DFT results

SrNa$_2$Br$_4$ in C2/m by PBEsol+D3 -> hole effective mass m$_h$* harmonically averaged over directions 1.559 mₑ
MgCaSbI in R-3m by mBEEF -> hole effective mass m$_h$* harmonically averaged over directions 0.468 mₑ
Ga4AlP5 in R3m by r²SCAN+rVV10 -> hole effective mass m$_h$* harmonically averaged over directions 0.250 mₑ
CdMgSi$_2$P$_4$ in I-4 by GGA-PBEsol -> hole effective mass m$_h$* harmonically averaged over directions 0.343 mₑ, Hill shear modulus 36.23 GPa, E$_{VRH}$ 94.35 GPa, second-order elastic constant C$_{11}$ 121.0 GPa, second-order elastic constant C$_{12}$ 58.90 GPa
HfSnSi$_2$O$_7$ in C2 by r²SCAN (remark: doubtful) -> hole effective mass m$_h$* harmonically averaged over directions 1.939 mₑ
ScYLi$_2$Se$_4$ in P2/m by r²SCAN+D3(BJ)-ATM -> hole effective mass m$_h$* harmonically averaged over directions 0.617 mₑ
Al$_2$Ga$_2$TeSe$_5$ in Cm by r²SCAN+D3(BJ) -> hole effective mass m$_h$* harmonically averaged over directions 0.362 mₑ, highest zone-center phonon frequency of the computed cell 333.4 cm-1, energy of mixing ΔE$_{mix}$ (reference states: GaAlSe$_3$ and GaAlTe$_3$, both in space group Cmc21) 22.89 meV atom⁻¹
SnCaBeSiP$_4$ in I-4 by r²SCAN (remark: doubtful) -> hole effective mass m$_h$* harmonically averaged over directions 0.587 mₑ
SbInO3 in Pnma by r²SCAN -> hole effective mass m$_h$* harmonically averaged over directions 2.008 mₑ, highest zone-center phonon frequency of the computed cell 607.8 cm-1
Cu2CdSiSe2Te2 in C2 by HLE17 -> hole effective mass m$_h$* harmonically averaged over directions 0.334 mₑ
ScK$_2$O$_6$Cl in Fm-3m by GGA-PBEsol (remark: doubtful) -> hole effective mass m$_h$* harmonically averaged over directions 1.576 mₑ
ordered GaTe$_{0.75}$Se$_{0.25}$ in Pm by r²SCAN+D3(BJ) -> hole effective mass m$_h$* harmonically averaged over directions 0.274 mₑ, Hill shear modulus 17.27 GPa, E$_{VRH}$ 42.69 GPa, highest zone-center phonon frequency of the computed cell 297.5 cm-1, energy of mixing ΔE$_{mix}$ (reference states: GaSe and GaTe, both in space group R3m) 15.15 meV atom⁻¹, polycrystalline Poisson's ratio ν (Hill average) 0.236